DFT results

crystal & case & method & remark & result \\
\hline
a free-standing (101) film of 5 cation layers cut from tetragonal (P42/nmc) ZrO2 & indexed on a 3.6 × 3.6 × 5.2 Å cell, with 6 H2O taken up on each face per 45 Å² cell & r2SCAN+rVV10 & not checked against measurements; some molecules are loosely bound and turn easily; sensitive to the arrangement of H; the k-mesh can miss a band edge & electron affinity (from the bulk band edge, mean of both faces) 1.21 eV \\
isolated slab with 5 metal-atom layers built from bulk P21/c HfO$_{2}$ in the ($\bar{1}$11) orientation & surface loading of 4 H$_{2}$O for every 44 Å² of each face & one-shot HSE06 on r2SCAN+rVV10 orbitals and geometries & not checked against measurements; some molecules are loosely bound and turn easily; sensitive to the arrangement of H; the k-mesh can miss a band edge & electron affinity (from the bulk band edge, face with the higher vacuum level) 0.46 eV; electron affinity (from the bulk band edge, face with the lower vacuum level) 0.40 eV \\
isolated slab with 6 metal-atom layers built from bulk P21/c Hf$_{0.5}$Zr$_{0.5}$O$_{2}$ in the (010) orientation & layer-by-layer Hf/Zr alternation, 2 O per surface exchanged for F (2 F per O) in a 27 Å² cell & r2SCAN+rVV10 & not checked against measurements; the k-mesh can miss a band edge & electron affinity (from the bulk band edge, mean of both faces) 4.79 eV \\
self-supporting (112)-cut sheet of tetragonal anatase (I41/amd) TiO$_{2}$ made up of 8 layers of cations & clean surface & one-shot HSE06 on r2SCAN+rVV10 orbitals and geometries & not checked against measurements; one-shot gaps come out too wide in this compound; the k-mesh can miss a band edge & electron affinity (mean of both faces) 4.71 eV; calculated band gap (counting any surface states) 4.2 eV \\
a free-standing (11-20) film of 10 cation layers cut from wurtzite (P63mc) GaN & with 1 NH3 taken up on each face per 29 Å² cell & one-shot HSE06 on r2SCAN+rVV10 orbitals and geometries & not checked against measurements; sensitive to the arrangement of H; the k-mesh can miss a band edge & electron affinity (from the bulk band edge, mean of both faces) 2.82 eV \\